Computed values

BLYP run on CoCu [P-6m2] finished: density of states within about 0.2 eV of the Fermi level = 1.028 states/eV per atom, mean Fermi velocity = 3.217 10⁵ m/s, spin polarisation near the Fermi level = -69.26 %, largest spin moment on one atom = 1.768 μB
PBE+D3(BJ) run on Ga2 Se2 Te1 [R-3m, #166] finished: density of states within about 0.2 eV of the Fermi level = 0.292 states/eV per atom
vdW-DF-C09 run on Cr4 Nb1 Ta1 [F-43m, #216], +2% biaxial strain parallel to (001) finished: density of states within about 0.2 eV of the Fermi level = 0.989 states/eV per atom
PBE+D3(BJ) run on As1 Cu2 P1 Pb1 [P4mm, #99] finished: density of states within about 0.2 eV of the Fermi level = 0.342 states/eV per atom